First-principles data

We ran r²SCAN on a Ga atom (neighbours O at 1.79, 1.86 and 1.93 Å; H at 1.63 Å; nearest metal Ga at 3.28 Å; 1.63 Å from the defect) at an O vacancy holding one H (charge 0; as H on metal; the missing O was bonded to 2 Ga and 1 Zn; nearest metals Zn at 1.8 Å, Ga at 1.9 Å, Ga at 1.9 Å, Zn at 3.2 Å and In at 3.3 Å) in am-InGaZnO₄ (remark: not checked against measurements; a learned potential made the glass; it may ionize in a larger cell; this method's Ga and In couplings were 30 to 70% too small in two measured radicals; the isotropic part lacks core polarization; this form is never the stable one in HSE06) and found that its isotropic average Tr(A)/3 of the ⁶⁹Ga hyperfine tensor is 78.5 MHz, its gallium-69 principal hyperfine value of least magnitude is 70.3 MHz, its principal ⁶⁹Ga hyperfine coupling constant of intermediate magnitude is 71.7 MHz and its principal value of A(⁶⁹Ga) with the largest magnitude is 93.5 MHz. We ran r²SCAN on a Ga atom (neighbours O at 1.85, 1.86, 1.86 and 2.00 Å; nearest metal In at 3.15 Å; 2.04 Å from the defect) at an O vacancy (charge +1; the missing O was bonded to 3 Ga; nearest metals Ga at 1.8 Å, Ga at 2.0 Å, Ga at 2.2 Å, Zn at 2.9 Å and Ga at 2.9 Å) in a-InGaZnO (In:Ga:Zn = 1:4:1) (remark: not checked against measurements; a learned potential made the glass; it may ionize in a larger cell; this method's Ga and In couplings were 30 to 70% too small in two measured radicals; the isotropic part lacks core polarization; this form is never the stable one in HSE06) and found that its isotropic average Tr(A)/3 of the ⁶⁹Ga hyperfine tensor is 166 MHz, its gallium-69 principal hyperfine value of least magnitude is 163 MHz, its principal ⁶⁹Ga hyperfine coupling constant of intermediate magnitude is 163 MHz and its principal value of A(⁶⁹Ga) with the largest magnitude is 172 MHz. We ran r²SCAN on a Ga atom (neighbours O at 1.83, 1.87, 1.87 and 1.92 Å; nearest metal In at 2.94 Å; 2.84 Å from the defect) at an O vacancy holding two H (charge +1; as two H on metals; the missing O was bonded to 1 In, 1 Ga and 1 Zn; nearest metals Zn at 1.7 Å, Ga at 2.0 Å, In at 2.3 Å, Ga at 2.8 Å and Zn at 3.6 Å) in a-InGaZnO (In:Ga:Zn = 2:1:1) (remark: a learned potential made the glass; the structure isn't a minimum in HSE06; this method's Ga and In couplings were 30 to 70% too small in two measured radicals; the isotropic part lacks core polarization; this form is never the stable one in HSE06) and found that its isotropic average Tr(A)/3 of the ⁶⁹Ga hyperfine tensor is -28.2 MHz, its gallium-69 principal hyperfine value of least magnitude is -27.6 MHz, its principal ⁶⁹Ga hyperfine coupling constant of intermediate magnitude is -28.1 MHz and its principal value of A(⁶⁹Ga) with the largest magnitude is -28.8 MHz. We ran r²SCAN on a Ga atom (neighbours O at 1.84, 1.85, 1.88 and 1.90 Å; nearest metal Ga at 3.19 Å; 4.5 Å from the defect) at an O vacancy (charge +1; the missing O was bonded to 2 Ga and 1 Zn; nearest metals Ga at 1.5 Å, Zn at 2.3 Å, Ga at 2.4 Å, Ga at 3.0 Å and Ga at 3.1 Å) in amorphous Ga-Zn oxide (Ga:Zn = 2:1) (remark: not checked against measurements; a learned potential made the glass; this method's Ga and In couplings were 30 to 70% too small in two measured radicals; the isotropic part lacks core polarization; this form is never the stable one in HSE06) and found that its isotropic average Tr(A)/3 of the ⁶⁹Ga hyperfine tensor is 63.2 MHz, its gallium-69 principal hyperfine value of least magnitude is 60.3 MHz, its principal ⁶⁹Ga hyperfine coupling constant of intermediate magnitude is 60.5 MHz and its principal value of A(⁶⁹Ga) with the largest magnitude is 68.8 MHz. When a Ga atom (neighbours O at 1.82, 1.85 and 1.87 Å; nearest metal In at 3.10 Å; 1.72 Å from the defect) with the most spin in its sphere at an O vacancy (charge +1; the missing O was bonded to 1 In, 1 Ga and 1 Zn; nearest metals Ga at 1.7 Å, In at 2.3 Å, Zn at 2.4 Å, In at 2.9 Å and Zn at 3.2 Å) in a-InGaZnO (In:Ga:Zn = 4:2:3) is calculated with HSE06 on r2SCAN geometries (remark: not checked against measurements; a learned potential made the glass; it may ionize in a larger cell; this method's Ga and In couplings were 30 to 70% too small in two measured radicals; the isotropic part lacks core polarization; this form is never the stable one in HSE06), the isotropic average Tr(A)/3 of the ⁶⁹Ga hyperfine tensor is 1738 MHz, the gallium-69 principal hyperfine value of least magnitude is 1673 MHz, the principal ⁶⁹Ga hyperfine coupling constant of intermediate magnitude is 1677 MHz and the principal value of A(⁶⁹Ga) with the largest magnitude is 1864 MHz. When a Ga atom (neighbours O at 1.83, 1.84 and 1.86 Å; nearest metal In at 3.04 Å; 1.63 Å from the defect) with the most spin in its sphere at an O vacancy (charge +1; the missing O was bonded to 2 Ga and 1 Zn; nearest metals Ga at 1.6 Å, Ga at 1.9 Å, Zn at 2.1 Å, Zn at 3.0 Å and In at 3.2 Å) in a-InGaZnO (In:Ga:Zn = 2:1:2) is calculated with HSE06 on r2SCAN geometries (remark: not checked against measurements; a learned potential made the glass; this method's Ga and In couplings were 30 to 70% too small in two measured radicals; the isotropic part lacks core polarization; this form is never the stable one in HSE06), the isotropic average Tr(A)/3 of the ⁶⁹Ga hyperfine tensor is 974 MHz, the gallium-69 principal hyperfine value of least magnitude is 917 MHz, the principal ⁶⁹Ga hyperfine coupling constant of intermediate magnitude is 921 MHz and the principal value of A(⁶⁹Ga) with the largest magnitude is 1084 MHz. When a Ga atom (neighbours O at 1.80, 1.89 and 1.90 Å; nearest metal Zn at 2.66 Å; 1.83 Å from the defect) with the most spin in its sphere at an O vacancy holding one H (charge 0; as H on metal; the missing O was bonded to 1 Ga and 3 Zn; nearest metals Zn at 1.7 Å, Ga at 1.8 Å, Zn at 2.0 Å, In at 3.2 Å and Ga at 3.5 Å) in a-InGaZnO (In:Ga:Zn = 3:2:1) is calculated with r²SCAN (remark: not checked against measurements; a learned potential made the glass; this method's Ga and In couplings were 30 to 70% too small in two measured radicals; the isotropic part lacks core polarization; this form is never the stable one in HSE06), the isotropic average Tr(A)/3 of the ⁶⁹Ga hyperfine tensor is 1606 MHz, the gallium-69 principal hyperfine value of least magnitude is 1530 MHz, the principal ⁶⁹Ga hyperfine coupling constant of intermediate magnitude is 1535 MHz and the principal value of A(⁶⁹Ga) with the largest magnitude is 1752 MHz. When a Ga atom (neighbours O at 1.87, 1.89, 1.92, 1.95 and 1.97 Å; nearest metal Ga at 2.82 Å; 4.1 Å from the defect) at an O vacancy (charge +1; the missing O was bonded to 3 Ga; nearest metals Ga at 2.0 Å, Ga at 2.4 Å, Ga at 2.5 Å, Ga at 3.1 Å and Zn at 3.5 Å) in a-Ga-Zn-O (cation ratio Ga:Zn = 5:1) is calculated with LAK on r2SCAN geometries (remark: not checked against measurements; a learned potential made the glass; the isotropic part lacks core polarization; this form is never the stable one in HSE06), the isotropic average Tr(A)/3 of the ⁶⁹Ga hyperfine tensor is 38.4 MHz, the gallium-69 principal hyperfine value of least magnitude is 36.6 MHz, the principal ⁶⁹Ga hyperfine coupling constant of intermediate magnitude is 37.7 MHz and the principal value of A(⁶⁹Ga) with the largest magnitude is 40.7 MHz. When a Ga atom (neighbours O at 1.87, 1.87 and 1.89 Å; nearest metal Ga at 3.19 Å; 1.9 Å from the defect) with the most spin in its sphere at an O vacancy (charge +1; the missing O was bonded to 1 In and 3 Ga; nearest metals Ga at 1.9 Å, Ga at 2.2 Å, Ga at 2.3 Å, In at 2.5 Å and Ga at 3.4 Å) in a-In-Ga-O (cation ratio In:Ga = 1:5) is calculated with r²SCAN (remark: not checked against measurements; a learned potential made the glass; this method's Ga and In couplings were 30 to 70% too small in two measured radicals; the isotropic part lacks core polarization; this form is never the stable one in HSE06), the isotropic average Tr(A)/3 of the ⁶⁹Ga hyperfine tensor is 2196 MHz, the gallium-69 principal hyperfine value of least magnitude is 2140 MHz, the principal ⁶⁹Ga hyperfine coupling constant of intermediate magnitude is 2142 MHz and the principal value of A(⁶⁹Ga) with the largest magnitude is 2306 MHz. We ran LAK on r2SCAN geometries on a Ga atom (neighbours O at 1.88, 1.89 and 1.91 Å; nearest metal Zn at 2.82 Å; 1.59 Å from the defect) with the most spin in its sphere at an O vacancy (charge +1; the missing O was bonded to 1 In and 2 Ga; nearest metals Ga at 1.6 Å, Ga at 2.8 Å, In at 2.8 Å, In at 2.9 Å and Zn at 3.2 Å) in amorphous In-Ga-Zn oxide (In:Ga:Zn = 1:2:1) (remark: not checked against measurements; a learned potential made the glass; the isotropic part lacks core polarization; this form is never the stable one in HSE06) and found that its isotropic average Tr(A)/3 of the ⁶⁹Ga hyperfine tensor is 3357 MHz, its gallium-69 principal hyperfine value of least magnitude is 3274 MHz, its principal ⁶⁹Ga hyperfine coupling constant of intermediate magnitude is 3276 MHz and its principal value of A(⁶⁹Ga) with the largest magnitude is 3520 MHz. We ran HSE06 on r2SCAN geometries on a Ga atom (neighbours O at 1.82, 1.87 and 1.88 Å; nearest metal Zn at 2.92 Å; 1.76 Å from the defect) with the most spin in its sphere at an O vacancy (charge +1; the missing O was bonded to 3 In and 1 Ga; nearest metals Ga at 1.8 Å, In at 2.4 Å, In at 2.5 Å, In at 2.6 Å and Zn at 3.0 Å) in a-InGaZnO (In:Ga:Zn = 1:3:2) (remark: not checked against measurements; a learned potential made the glass; this method's Ga and In couplings were 30 to 70% too small in two measured radicals; the isotropic part lacks core polarization; this form is never the stable one in HSE06) and found that its isotropic average Tr(A)/3 of the ⁶⁹Ga hyperfine tensor is 1971 MHz, its gallium-69 principal hyperfine value of least magnitude is 1905 MHz, its principal ⁶⁹Ga hyperfine coupling constant of intermediate magnitude is 1907 MHz and its principal value of A(⁶⁹Ga) with the largest magnitude is 2101 MHz. When a Ga atom (neighbours O at 1.87, 1.90, 1.92, 1.93 and 2.25 Å; nearest metal Ga at 3.01 Å; 3.04 Å from the defect) at interstitial H (charge 0; as H on metal; nearest metals Ga at 1.8 Å, Ga at 2.5 Å, Ga at 2.5 Å, Ga at 2.8 Å and Ga at 3.0 Å) in amorphous Ga2O3 is calculated with HSE06 on r2SCAN geometries (remark: a learned potential made the glass; this method's Ga and In couplings were 30 to 70% too small in two measured radicals; the isotropic part lacks core polarization; this form is never the stable one in HSE06), the isotropic average Tr(A)/3 of the ⁶⁹Ga hyperfine tensor is -11.2 MHz, the gallium-69 principal hyperfine value of least magnitude is -10.7 MHz, the principal ⁶⁹Ga hyperfine coupling constant of intermediate magnitude is -11.4 MHz and the principal value of A(⁶⁹Ga) with the largest magnitude is -11.5 MHz. When a Ga atom (neighbours O at 1.86, 1.87, 1.96 and 2.23 Å; nearest metal Zn at 2.87 Å; 1.9 Å from the defect) with the most spin in its sphere at an O vacancy (charge +1; the missing O was bonded to 2 Ga and 1 Zn; nearest metals Zn at 1.8 Å, Ga at 1.9 Å, Ga at 2.3 Å, Zn at 2.8 Å and Ga at 3.4 Å) in a-Ga-Zn-O (cation ratio Ga:Zn = 1:2) is calculated with HSE06 on r2SCAN geometries (remark: not checked against measurements; a learned potential made the glass; it may ionize in a larger cell; this method's Ga and In couplings were 30 to 70% too small in two measured radicals; the isotropic part lacks core polarization; this form is never the stable one in HSE06), the isotropic average Tr(A)/3 of the ⁶⁹Ga hyperfine tensor is 1514 MHz, the gallium-69 principal hyperfine value of least magnitude is 1460 MHz, the principal ⁶⁹Ga hyperfine coupling constant of intermediate magnitude is 1464 MHz and the principal value of A(⁶⁹Ga) with the largest magnitude is 1617 MHz. We ran LAK on r2SCAN geometries on a Ga atom (neighbours O at 1.86, 1.87 and 1.88 Å; nearest metal Zn at 2.79 Å; 1.86 Å from the defect) with the most spin in its sphere at an O vacancy (charge +1; the missing O was bonded to 1 In, 1 Ga and 1 Zn; nearest metals Zn at 1.7 Å, Ga at 1.9 Å, In at 2.7 Å, Zn at 3.3 Å and Zn at 3.3 Å) in a-InGaZnO (In:Ga:Zn = 5:1:6) (remark: not checked against measurements; a learned potential made the glass; it may ionize in a larger cell; the isotropic part lacks core polarization; this form is never the stable one in HSE06) and found that its isotropic average Tr(A)/3 of the ⁶⁹Ga hyperfine tensor is 1567 MHz, its gallium-69 principal hyperfine value of least magnitude is 1504 MHz, its principal ⁶⁹Ga hyperfine coupling constant of intermediate magnitude is 1506 MHz and its principal value of A(⁶⁹Ga) with the largest magnitude is 1692 MHz. When a Ga atom (neighbours O at 1.79, 1.86, 1.88 and 1.88 Å; nearest metal Zn at 2.83 Å; 2.54 Å from the defect) at interstitial H (charge 0; as H on metal; nearest metals Ga at 1.8 Å, Ga at 2.5 Å, Zn at 2.7 Å, Zn at 3.1 Å and Zn at 3.3 Å) in amorphous In-Ga-Zn oxide (In:Ga:Zn = 1:3:6) is calculated with r²SCAN (remark: a learned potential made the glass; this method's Ga and In couplings were 30 to 70% too small in two measured radicals; the isotropic part lacks core polarization; this form is never the stable one in HSE06), the isotropic average Tr(A)/3 of the ⁶⁹Ga hyperfine tensor is -39.1 MHz, the gallium-69 principal hyperfine value of least magnitude is -37.9 MHz, the principal ⁶⁹Ga hyperfine coupling constant of intermediate magnitude is -39.2 MHz and the principal value of A(⁶⁹Ga) with the largest magnitude is -40.2 MHz. We ran LAK on r2SCAN geometries on a Ga atom (neighbours O at 1.85, 1.90 and 1.92 Å; H at 1.57 Å; nearest metal Ga at 2.94 Å; 1.57 Å from the defect) at an O vacancy holding one H (charge 0; as H on metal; the missing O was bonded to 1 Ga and 3 Zn; nearest metals Ga at 1.9 Å, Zn at 2.4 Å, Zn at 2.6 Å, Ga at 2.8 Å and Zn at 2.9 Å) in a-Ga-Zn-O (cation ratio Ga:Zn = 1:1) (remark: not checked against measurements; a learned potential made the glass; the isotropic part lacks core polarization; this form is never the stable one in HSE06) and found that its isotropic average Tr(A)/3 of the ⁶⁹Ga hyperfine tensor is 54.9 MHz, its gallium-69 principal hyperfine value of least magnitude is 51.0 MHz, its principal ⁶⁹Ga hyperfine coupling constant of intermediate magnitude is 51.3 MHz and its principal value of A(⁶⁹Ga) with the largest magnitude is 62.4 MHz. When a Ga atom (neighbours O at 1.80, 1.87 and 2.09 Å; nearest metal Zn at 3.10 Å; 1.73 Å from the defect) with the most spin in its sphere at an O vacancy (charge +1; the missing O was bonded to 1 In and 2 Ga; nearest metals Ga at 1.7 Å, In at 2.1 Å, Ga at 2.3 Å, Ga at 3.2 Å and Ga at 3.7 Å) in a-InGaZnO (In:Ga:Zn = 2:3:1) is calculated with r²SCAN (remark: not checked against measurements; a learned potential made the glass; this method's Ga and In couplings were 30 to 70% too small in two measured radicals; the isotropic part lacks core polarization; this form is never the stable one in HSE06), the isotropic average Tr(A)/3 of the ⁶⁹Ga hyperfine tensor is 2560 MHz, the gallium-69 principal hyperfine value of least magnitude is 2491 MHz, the principal ⁶⁹Ga hyperfine coupling constant of intermediate magnitude is 2495 MHz and the principal value of A(⁶⁹Ga) with the largest magnitude is 2695 MHz. We ran HSE06 on r2SCAN geometries on a Ga atom (neighbours O at 1.82, 1.85, 1.88 and 1.94 Å; nearest metal Ga at 2.94 Å; 4.19 Å from the defect) at interstitial H (charge 0; as H on metal; nearest metals Ga at 1.9 Å, Ga at 2.5 Å, In at 2.7 Å, Ga at 2.7 Å and In at 2.7 Å) in a-In-Ga-O (cation ratio In:Ga = 1:1) (remark: a learned potential made the glass; this method's Ga and In couplings were 30 to 70% too small in two measured radicals; the isotropic part lacks core polarization; this form is never the stable one in HSE06) and found that its isotropic average Tr(A)/3 of the ⁶⁹Ga hyperfine tensor is 39.7 MHz, its gallium-69 principal hyperfine value of least magnitude is 36.7 MHz, its principal ⁶⁹Ga hyperfine coupling constant of intermediate magnitude is 36.8 MHz and its principal value of A(⁶⁹Ga) with the largest magnitude is 45.5 MHz. When a Ga atom (neighbours O at 1.80, 1.82, 1.83 and 1.93 Å; nearest metal Zn at 3.00 Å; 4.48 Å from the defect) at an O vacancy (charge +1; the missing O was bonded to 5 Zn; nearest metals Zn at 2.2 Å, Zn at 2.2 Å, Zn at 2.3 Å, Zn at 2.4 Å and Zn at 2.7 Å) in a-Ga-Zn-O (cation ratio Ga:Zn = 1:5) is calculated with HSE06 on r2SCAN geometries (remark: not checked against measurements; a learned potential made the glass; it may ionize in a larger cell; this method's Ga and In couplings were 30 to 70% too small in two measured radicals; the isotropic part lacks core polarization; this form is never the stable one in HSE06), the isotropic average Tr(A)/3 of the ⁶⁹Ga hyperfine tensor is 45.9 MHz, the gallium-69 principal hyperfine value of least magnitude is 42.8 MHz, the principal ⁶⁹Ga hyperfine coupling constant of intermediate magnitude is 43.1 MHz and the principal value of A(⁶⁹Ga) with the largest magnitude is 51.9 MHz. When a Ga atom (neighbours O at 1.81, 1.81 and 1.83 Å; nearest metal Ga at 2.76 Å; 2.3 Å from the defect) at an O vacancy (charge +1; the missing O was bonded to 4 Ga; nearest metals Ga at 1.9 Å, Ga at 2.3 Å, Ga at 2.3 Å, Ga at 2.4 Å and Ga at 3.2 Å) in amorphous In-Ga oxide (In:Ga = 1:2) is calculated with r²SCAN (remark: not checked against measurements; a learned potential made the glass; this method's Ga and In couplings were 30 to 70% too small in two measured radicals; the isotropic part lacks core polarization; this form is never the stable one in HSE06), the isotropic average Tr(A)/3 of the ⁶⁹Ga hyperfine tensor is 92.0 MHz, the gallium-69 principal hyperfine value of least magnitude is 57.0 MHz, the principal ⁶⁹Ga hyperfine coupling constant of intermediate magnitude is 60.0 MHz and the principal value of A(⁶⁹Ga) with the largest magnitude is 160 MHz.